Simulation summary

We ran r2SCAN meta-GGA on Ti10FeSb5 (space group I422) and found that its 5p-projected electron count per Sb site in the occupied bands is 3.8 and its occupied Sb 5p band center relative to the Fermi level is -3.89 eV.
We ran r²SCAN+rVV10 on Tl₅BiS₄ (space group C2/m) and found that its 3p-projected electron count per S site in the occupied bands is 4.6 and its DOS-weighted average of E − E_VBM over occupied S 3p states is -2.35 eV.
When K2Y4Sn2S11 (space group P4/ncc) is calculated with r²SCAN+rVV10, the 3p-projected electron count per K site in the occupied bands is 6.0, the DOS-weighted average of E − E_VBM over occupied K 3p states is -12.51 eV, the 4d-projected electron count per Y site in the occupied bands is 1.8, the 5s-projected electron count per Sn site in the occupied bands is 1.2, the DOS-weighted average of E − E_VBM over occupied Sn 5s states is -7.53 eV and the 5p-projected electron count per Sn site in the occupied bands is 1.9.
When FeGeF₄ (space group C2/c) is calculated with r²SCAN+U+rVV10, the 2p-projected electron count per F site in the occupied bands is 5.7 and the DOS-weighted average of E − E_VBM over occupied F 2p states is -5.21 eV.
We ran r²SCAN+rVV10 on Y5Rh2Te2 (space group Cmce) and found that its 4d-projected electron count per Y site in the occupied bands is 2.0, its occupied Y 4d band center relative to the Fermi level is -2.38 eV, its 4d-projected electron count per Rh site in the occupied bands is 8.4, its occupied Rh 4d band center relative to the Fermi level is -2.54 eV, its 5s-projected electron count per Te site in the occupied bands is 1.7 and its occupied Te 5s band center relative to the Fermi level is -12.31 eV.
We ran r2SCAN meta-GGA on MgAlSi (space group Pnma) and found that its 3p-projected electron count per Al site in the occupied bands is 2.3, its occupied Al 3p band center relative to the Fermi level is -5.06 eV, its 3p-projected electron count per Si site in the occupied bands is 3.5 and its occupied Si 3p band center relative to the Fermi level is -3.81 eV.
We ran r2SCAN meta-GGA on ordered W₀.₅Mo₀.₅Be₂ (space group P3̄m1) and found that its 5d-projected electron count per W site in the occupied bands is 4.8, its occupied W 5d band center relative to the Fermi level is -2.55 eV, its 4d-projected electron count per Mo site in the occupied bands is 5.1 and its occupied Mo 4d band center relative to the Fermi level is -2.38 eV.
When ordered In₁.₅Al₀.₅F₃ (space group Fm3̄m) is calculated with r2SCAN meta-GGA, the 5s-projected electron count per In site in the occupied bands is 1.8, the DOS-weighted average of E − E_VBM over occupied In 5s states is -2.02 eV, the 5p-projected electron count per In site in the occupied bands is 0.5, the DOS-weighted average of E − E_VBM over occupied In 5p states is -4.36 eV, the 3p-projected electron count per Al site in the occupied bands is 0.5 and the DOS-weighted average of E − E_VBM over occupied Al 3p states is -5.60 eV.